HSE06 on r2SCAN geometries predicts that an O atom (neighbours Ga at 1.81 Å (which has 4 O), Ga at 1.89 Å (4 O), In at 2.18 Å (6 O); 2.69 Å from the defect) at an O vacancy (charge +1; the missing O was bonded to 2 Ga and 1 Zn; nearest metals Ga at 1.8 Å, Ga at 1.8 Å, Zn at 2.2 Å, Ga at 3.2 Å and In at 3.4 Å) in low-density amorphous InGaZnO₄ (5.24 g/cm³) (remark: not checked against measurements; a learned potential made the glass; this form is never the stable one in HSE06) has an isotropic ¹⁷O hyperfine coupling of -51.5 MHz, a principal ¹⁷O hyperfine value (smallest in size) of -39.8 MHz, a principal ¹⁷O hyperfine value (middle in size) of -40.0 MHz and a principal ¹⁷O hyperfine value (largest in size) of -74.9 MHz.